compound; space group; case; experiment; method; remark; result
Br2 Pt4 S3; I4̄m2, tetragonal; -; -; HSE06+D3; -; calculated E_gap 1.95 eV
Bi2AcO4Cl; P4/mmm; -; -; r2SCAN+rVV10; -; "crystal density 8.48 g/cm³; E_coh per atom 4.91 eV per atom"
O6 Te2 Ti1; P3, trigonal; -; -; r2SCAN+rVV10; -; V/N 13.7 A^3/atom
H11 Mg2 Rh5; I4̄m2, tetragonal; -; -; r2SCAN; -; "crystal density 6.06 g/cm³; E_coh per atom 3.27 eV per atom; density of states at the Fermi level 0.245 per eV per atom"
Al1 Na2 Ni1 O4; C2/m, monoclinic; -; -; r2SCAN+U; -; "largest atom-resolved magnetic moment 1.00 Bohr magnetons; saturation magnetization 0.00 T; energy gain of the FM state over the most stable alternative spin configuration -3 meV per magnetic atom"
Li1 Mn1 O7 P2; P2₁, monoclinic; -; -; r2SCAN+U; -; "crystal density 3.03 g/cm³; decomposition energy ΔE_d (compound minus competing phases) -8 meV per atom"
calcium sulphate (CaSO₄); P4₂/mcm, tetragonal; -; -; r2SCAN; -; magnetic moment per atom 0.00 μB/atom
Fe1 K1 P1; P4/nmm, tetragonal; non-spin-polarized; -; r2SCAN; -; "elastic shear modulus 12 GPa; modulus of elasticity 31 GPa"
Re4 Sc1 Si2; P4₂/mnm, tetragonal; -; -; PBEsol; -; magnetic moment per atom 0.00 μB/atom
CuPd2F6; P21/c; -; -; HSE06; -; calculated minimum direct band gap 3.49 eV
H₄Si₆CO₁₂; R3̄m, rhombohedral; -; -; an optimally tuned hybrid; -; calculated E_gap 10.49 eV
Ca1 Rb1 Sb1; P6₃/mmc, hexagonal; -; -; r2SCAN+rVV10; -; V/N 33.2 A^3/atom
Cs1 O1 Rb1; F4̄3m, cubic; compare: mixture; -; PBEsol; -; "V_0 (PBEsol) 27.11 A^3/atom; E_form at the PBEsol level -0.969 eV per atom"
Os1 S1 Te1; P2₁3, cubic; -; -; PBE; -; E_form -0.13 eV per atom
Br1 Cl6 Eu4 F1; Pmn2₁, orthorhombic; -; -; r2SCAN+rVV10; -; magnetic moment per atom 2.33 μB/atom
cadmium telluride (CdTe); P4/nbm, tetragonal; -; -; PBE; -; magnetic moment per atom 0.00 μB/atom
FeF3; I4/mcm; -; "FeF3 (R-3c): saturation magnetisation 0.004 T (300 K); FeF3 (pyrochlore, Fd-3m): ordered moment 3.32 μB (for Fe, neutron diffraction)"; r2SCAN+U; -; "largest atom-resolved magnetic moment 4.08 Bohr magnetons; saturation magnetization 0.00 T; energy gain of the FM state over the most stable alternative spin configuration -162 meV per magnetic atom"
I6 Th1 Zr2; P6₃/mcm, hexagonal; -; -; HSE06; -; calculated E_gap 0.82 eV
antiperovskite Gd₃AlC; -; -; -; r2SCAN; -; compression modulus 75 GPa
Fe2O3; C2/c; -; "Fe2O3 (α, R-3c): ordered moment 4.9 μB (for Fe, 4.2 K); Fe2O3 (γ (maghemite)): saturation magnetisation 0.52 T (saturation)"; r2SCAN+U; -; "largest atom-resolved magnetic moment 3.90 Bohr magnetons; saturation magnetization 0.00 T; energy gain of the FM state over the most stable alternative spin configuration -216.4 meV per magnetic atom"
Pb2Ac2O7; Fd-3m; -; -; r2SCAN; -; E_form -2.31 eV per atom
As1 Ni3 Sc2; P6₃/mmc, hexagonal; -; -; PBE; -; E_form -0.70 eV per atom
Ni1 S6 Ta3; Cm, monoclinic; -; -; r2SCAN; the magnetic order is undecided; magnetic moment per atom 0.17 μB/atom
SbPO2F4; C2; -; -; r2SCAN+D4; -; magnetic moment per atom 0.00 μB/atom
Cu9 O10; P2/m, monoclinic; -; -; r2SCAN; the magnetic order is undecided; "largest atom-resolved magnetic moment 0.58 Bohr magnetons; saturation magnetization 0.16 T; abs(P(E_F)) 96 %"
Cu1 F6 Mn2; Cmc2₁, orthorhombic; -; -; r2SCAN+U; -; E_form -2.55 eV per atom
Au8 In1 Y1; Pm, monoclinic; -; -; PBE; -; magnetic moment per atom 0.00 μB/atom
RbFePdF6; I-4; -; -; r2SCAN+U; -; E_form -2.29 eV per atom
ferroelectric lithium tantalate; -; -; formation enthalpy -2.9418 eV/atom (hexagonal, 298 K); r2SCAN; -; E_form -2.95 eV per atom
spinel Ni₂CoO₄; Fd3̄m, cubic; -; -; r2SCAN+U; -; V/N 9.8 A^3/atom
B6 O11 Si1; C2, monoclinic; -; -; DD-r2SCANH; -; calculated E_gap 12.19 eV
RbCd(CO3)F; P-6c2; gap: HSE06, wavelength: 589, thickness: 500; -; r2SCAN with independent particles and HSE06's gap, at long wavelengths; -; "static refractive index in the independent-particle approximation 1.59; IPA birefringence Δn(0) in the static limit 0.109"